Calculations on UNbO4(OH)2 [P21] with r²SCAN+rVV10 (remark: the magnetic order is undecided) yield a highest magnetic moment on any atom of 0.86 μ_B, a μ0M of 0.00 T and an energy advantage of parallel spin alignment over the best alternative arrangement of -0.5 meV per magnetic atom. Calculations on KMn3O6 [#10] with r²SCAN+U yield an average volume per atom of 13.1 Å^3/atom. With r²SCAN+rVV10, we obtain for POBrCl2 [#62] an average volume per atom of 24.5 Å^3/atom. Calculations on LiCrF5 [C2/c] with r²SCAN+U yield a volumetric mass density of 2.66 g/cm3 and an energy above the convex hull of competing phases of 10 meV atom⁻¹. With r²SCAN+rVV10, we obtain for BaGa2SnTe6 [P1] a volumetric mass density of 5.52 g/cm3, an energy above the convex hull of competing phases of 44 meV atom⁻¹ and a cohesion energy of 3.34 eV per atom. With r2SCAN meta-GGA, we obtain for LaMoO3 [Pnma] an average volume per atom of 13.2 Å^3/atom. With r2SCAN meta-GGA, we obtain for Zr3Mn2Si3 [#63] a highest magnetic moment on any atom of 3.00 μ_B, a μ0M of 0.00 T, an abs(P(EF)) of 0.0 % and an energy advantage of parallel spin alignment over the best alternative arrangement of -33 meV per magnetic atom. In the lab, ZrI2 (phase not stated) shows a formation enthalpy of -259 kJ/mol (298 K). With r²SCAN+rVV10, we obtain for ZrI2 [#148] a ΔEf of -0.98 eV per atom. Calculations on Mn2O(PO4) [#15] with r2SCAN meta-GGA yield an average volume per atom of 11.4 Å^3/atom. With r2SCAN meta-GGA, we obtain for GdRuGe [#62] a highest magnetic moment on any atom of 7.11 μ_B, a μ0M of 1.50 T, an abs(P(EF)) of 35 % and an energy advantage of parallel spin alignment over the best alternative arrangement of 11 meV per magnetic atom. With r2SCAN meta-GGA, we obtain for UFe2SiC [#63] a ΔEf of -0.31 eV per atom. Calculations on KAsS2 [Cc] with r2SCAN meta-GGA yield an average volume per atom of 29.5 Å^3/atom. With r2SCAN meta-GGA, we obtain for SrLa4Sb4Te [I4/mmm] a volumetric mass density of 5.84 g/cm3, an energy above the convex hull of competing phases of 19 meV atom⁻¹, a cohesion energy of 4.61 eV per atom and an electronic density of states at the Fermi level N(EF) of 0.019 per eV per atom. Calculations on Ruddlesden-Popper Ba2SnO4 [I4/mmm] with HSE06 hybrid DFT yield a calculated smallest direct band-gap energy Eg,dir of 4.72 eV. Calculations on TlNbOBr4 [#75] with r²SCAN with spin-orbit coupling yield a valley splitting at the valence band maximum (r2SCAN) of 33 meV. With r2SCAN meta-GGA, we obtain for Ti3CrC4 [#221] a magnetic moment per atom of 0.00 μB/atom. With r2SCAN meta-GGA, we obtain for RbKCu2F6 [P4/mcc] a ΔEf of -2.38 eV per atom. Calculations on Ca5Cu2O4Cl6 [#139] with r²SCAN+rVV10 yield a ΔEf of -2.43 eV per atom. With r2SCAN meta-GGA, we obtain for PtCuBe2 [#225] a magnetic moment per atom of 0.00 μB/atom. With r2SCAN meta-GGA, we obtain for GdPd2Au2 [#65] a highest magnetic moment on any atom of 7.02 μ_B, a μ0M of 0.00 T, an abs(P(EF)) of 0.0 % and an energy advantage of parallel spin alignment over the best alternative arrangement of -5 meV per magnetic atom. Calculations on Ta5MoAu2 [#115] with r²SCAN+rVV10 yield a ΔEf of -0.04 eV per atom. With HSE06 hybrid DFT, we obtain for Sr2TeI2 [#166] a calculated band-gap energy of 3.58 eV. Calculations on Li2Pd3O7 [#143] with r2SCAN meta-GGA yield a volumetric mass density of 5.27 g/cm3, an energy above the convex hull of competing phases of 65 meV atom⁻¹ and a cohesion energy of 3.85 eV per atom. With r²SCAN+D4, we obtain for ZrCl2 [R-3] (remark: the magnetic order is undecided) a highest magnetic moment on any atom of 0.20 μ_B, a μ0M of 0.05 T and an energy advantage of parallel spin alignment over the best alternative arrangement of -7 meV per magnetic atom.